DFT results

1. TiNbGe₂ (Amm2): DFT (LDA) density of states within about 0.4 eV of the Fermi energy 0.619 states/eV per atom
2. TaNbTiN₃ (P-6m2), bismuth atom occupying a titanium lattice site (site 2 of 2), 16.7% Bi-doped: rSCAN density of states within about 0.4 eV of the Fermi energy 0.341 states/eV per atom
3. Au (Fm-3m), neutral gold interstitial, 27-site supercell: DFT-PBE (remark: doubtful) density of states within about 0.4 eV of the Fermi energy 0.293 states/eV per atom
4. ordered Ga₀.₅Al₀.₅Sb (C2/m), neutral gallium-on-antimony antisite defect, 32-site supercell: DFT (r2SCAN) density of states within about 0.4 eV of the Fermi energy 0.365 states/eV per atom
5. InBi (P4/nmm), Ge substituting for In, 6.25% Ge: DFT (LDA) density of states within about 0.4 eV of the Fermi energy 0.349 states/eV per atom
6. SrFe₂As₂ (I4/mmm), tin atom occupying an arsenic lattice site, 10% Sn-doped: MS2 (remark: doubtful) density of states within about 0.4 eV of the Fermi energy 0.599 states/eV per atom
7. ZrWN₂ (P-6m2), neutral nitrogen vacancy defect (next to 2 W and 3 Zr), 32-site supercell: DFT-PBE density of states within about 0.4 eV of the Fermi energy 0.370 states/eV per atom
8. ordered SnSi₁.₅Ge₁.₅C (Cm), aluminum atom occupying a tin lattice site (4-fold site), substituted fraction x = 1/6: DFT (LDA) density of states within about 0.4 eV of the Fermi energy 0.178 states/eV per atom